Calculated properties

r²SCAN+rVV10 predicts that the reaction O-H* + Hf(OiPr)4 → O-Hf(OiPr)3* + iPrOH (Hf(OiPr)4 = tetraisopropoxohafnium) at a full inhibitor layer of (dimethylamino)trimethylsilane (bound by SiMe3(NMe2) + H* → SiC3H9* + C2H7N; 2.8 per nm²), less one molecule per cell, on a-SiO₂ slab with 4.1 surface OH per nm² (in-plane cell area 1.45 nm²) (remark: not checked against measurements; crowded by its periodic images; from a constrained structure, not a true saddle; one patch of a glass that a learned potential made; the slab has a lower form) has a barrier height measured from the adsorbed state of 0.15 eV.
PBEsol + Boltzmann transport with a constant mean free path gives V₃CAs [Cmcm, No. 63] (r2SCAN cell and atomic positions, with b > c > a) (remark: the same calculation in r2SCAN missed its lab check) an ordinary RH at 295 K (H ∥ a, low-field limit, negative if electron-like) of -0.993 ×10⁻¹⁰ m³/C, an ordinary RH at 295 K (H ∥ b, low-field limit, negative if electron-like) of -0.576 ×10⁻¹⁰ m³/C, a low-field ordinary Hall coefficient RH at 295 K for B ∥ c of -2.96 ×10⁻¹⁰ m³/C and an ordinary ⟨RH⟩ (295 K, B → 0, orientation average) of -1.51 ×10⁻¹⁰ m³/C.
r²SCAN predicts that an O atom (neighbours Ga at 1.80 Å (which has 4 O), Zn at 1.94 Å (4 O), Zn at 1.96 Å (4 O); 2.43 Å from the defect) at interstitial H (charge 0; as H on metal; nearest metals Zn at 1.8 Å, Ga at 2.3 Å, Zn at 2.4 Å, Ga at 2.5 Å and Ga at 3.3 Å) in a-InGaZnO₄ obtained at a quenching rate of 270 K ps⁻¹ (remark: a learned potential made the glass; the structure isn't a minimum in HSE06; this form is never the stable one in HSE06) has a s-projected atomic spin population (PAW sphere) of 0.004 electrons and an atomic p spin population (PAW sphere) of 0.076 electrons.
r²SCAN+rVV10 predicts that O3 adsorbed on bare W(110) (coverage 0.88 per nm², reacted: split into 3 × O (on W), 2 O-O bonds opened) has an adsorption energy contribution from nonlocal vdW correlation of -0.31 eV.